Simulation summary

With HISS, we obtain for PbGe3Se2Te2 [Fmm2, no. 42] a CBM effective mass of 0.24 mₑ.
Calculations on RaCaScBiO6 [F-43m, no. 216] with WC (remark: doubtful) yield a CBM effective mass of 0.37 mₑ.
Calculations on Li3Sc3Pd2PtSi3 [Imm2, no. 44] with DFT (r2SCAN) yield a CBM effective mass of 1.05 mₑ.
With DFT (r2SCAN), we obtain for Al8PAs3Sb4 [C2, no. 5] (-1.5% strain applied along the [010] axis) a CBM effective mass of 0.34 mₑ.
With hybrid DFT (HSE06), we obtain for LaAlSiO [P6_3mc, no. 186] a CBM effective mass of 0.28 mₑ.
With DFT (r2SCAN), we obtain for InGa5B2N8 [R3m] a CBM effective mass of 0.27 mₑ.
With rVV10, we obtain for C7H10O5 [P2_1, no. 4] (pressure: 3 GPa) (remark: doubtful: two programs disagree under rVV10) a CBM effective mass of 4.04 mₑ.
Calculations on ordered In0.4Al0.6P [R3m, no. 160] with DFT-PBEsol yield a CBM effective mass of 0.35 mₑ.
Calculations on Mg2SiGeO6 [C2/m, no. 12] with DFT-PBEsol yield a CBM effective mass of 0.35 mₑ.
Calculations on Ba2GeO4 [P2_1/c, no. 14] with DFT (r2SCAN) yield a CBM effective mass of 0.41 mₑ.
Calculations on C12H36Cl12O6S6Tc3 [P-1, no. 2] with rVV10 (remark: doubtful) yield a CBM effective mass of 9.04 mₑ.
Calculations on Ruddlesden–Popper K2SrTa2O7 (-1% strain applied along the [110] axis) with DFT (r2SCAN) yield a CBM effective mass of 0.46 mₑ.